compound, case, theory, remark, result
a-In-Zn-O (In:Zn = 1:5) containing an H_i defect, mean over samples, HISS, a learned potential made the glass; not checked against measurements, "transition level below conduction band (+1/-1, between each charge's most stable site, counting only the hydride at -1) -0.55 eV"
N_O in amorphous In-Ga oxide (In:Ga = 3:1), "at an O site originally bonded to Ga at 1.91 Å, In at 2.20 Å, In at 2.21 Å, In at 2.33 Å", DD-PBE0, "a learned potential made the glass; not checked against measurements, and a related check on crystals missed; a single hole may be bound too weakly; one site in one model", transition level below conduction band (+1/0) 0.29 eV; transition level below conduction band (0/-1) 1.62 eV; transition level above valence band (+1/0) 2.73 eV; transition level above valence band (0/-1) 1.40 eV
one Cl atom replacing one O atom in a-InGaZnO4, "at an O site originally bonded to Ga at 1.82 Å, In at 2.10 Å, In at 2.11 Å", HISS, a learned potential made the glass; not checked against measurements; one site in one model, transition level below conduction band (+1/-1) -0.55 eV
F_O in amorphous In-Ga oxide (In:Ga = 1:1), "at an O site originally bonded to Ga at 1.88 Å, Ga at 1.93 Å, In at 2.17 Å", DD-PBE0, a learned potential made the glass; not checked against measurements; one site in one model; includes a lasting rearrangement of the glass, transition level below conduction band (+1/-1) -0.75 eV
(O2)_i in a-In2O3, "at a site beside a void where it rests at charge 0 as a triplet O2 molecule, with O bonded to no metal, and O bonded to no metal", HISS, "a learned potential made the glass; not checked against measurements, and a related check on crystals missed; one site in one model", transition level below conduction band (0/-2) 0.53 eV; transition level below conduction band (0/-1) 0.89 eV; transition level below conduction band (-1/-2) 0.18 eV
"missing oxygen atom in amorphous In-Ga-Zn oxide with In, Ga and Zn in the atomic ratio 4:2:3", 168-atom sample no. 5, HISS, a learned potential made the glass; not checked against measurements, "transition level below conduction band (+2/0, between each charge's most stable site) -0.01 eV"
N on O's site in amorphous In-Zn oxide (In:Zn = 1:2), "at an O site originally bonded to Zn at 1.95 Å, Zn at 2.03 Å, In at 2.12 Å, In at 2.51 Å", HISS, "a learned potential made the glass; not checked against measurements, and a related check on crystals missed; one site in one model; includes a lasting rearrangement of the glass", transition level below conduction band (+1/-1) 0.93 eV; transition level above valence band (+1/-1) 2.19 eV
Cl_O in amorphous Ga-Zn oxide (Ga:Zn = 1:5), "at an O site originally bonded to Zn at 1.82 Å, Zn at 2.05 Å, Zn at 2.12 Å, Zn at 2.18 Å", r2SCAN meta-GGA, a learned potential made the glass; not checked against measurements; one site in one model; in a larger cell the conduction band may take its electrons, transition level below conduction band (+1/-1) -0.44 eV
peroxide O-O bond arising from self-trapping of holes (net charge +2) in amorphous In-Ga-Zn-O with [In]:[Ga]:[Zn] = 3:1:2, "on atoms within a few Å of an O site at the top of the valence band, originally bonded to Zn at 1.96 Å, In at 2.05 Å, In at 2.07 Å", r2SCAN meta-GGA, "a learned potential made the glass; not checked against measurements, and a related check on crystals missed; one site in one model; the holes would rather be in the valence band", transition level below conduction band (+2/0) 1.18 eV; transition level above valence band (+2/0) -0.11 eV
self-trapped holes (a peroxide at charge +2) in amorphous Ga-Zn oxide (Ga:Zn = 1:2), "on atoms within a few Å of an O site at the top of the valence band, originally bonded to Zn at 1.86 Å, Zn at 1.87 Å, Zn at 1.87 Å", HSE06 (relaxed in HSE06), "a learned potential made the glass; not checked against measurements, and a related check on crystals missed; one site in one model; the holes would rather be in the valence band", transition level below conduction band (+2/+1) 2.72 eV; transition level above valence band (+2/+1) -0.13 eV
Pd adatom defect in free-standing monolayer h-BN, -, r2SCAN+rVV10, the conduction band edge is a weakly bound state; such values missed their lab check, transition level below conduction band (+1/0) 5.29 eV; transition level below conduction band (0/-1) 0.82 eV
N_O in amorphous In-Zn oxide (In:Zn = 2:1), "at an O site originally bonded to Zn at 1.96 Å, Zn at 2.04 Å, In at 2.13 Å, In at 2.20 Å", HSE06 hybrid DFT, "a learned potential made the glass; not checked against measurements, and a related check on crystals missed; a single hole may be bound too weakly; one site in one model", transition level below conduction band (+1/0) 0.53 eV; transition level below conduction band (0/-1) 0.69 eV; transition level above valence band (+1/0) 1.45 eV; transition level above valence band (0/-1) 1.28 eV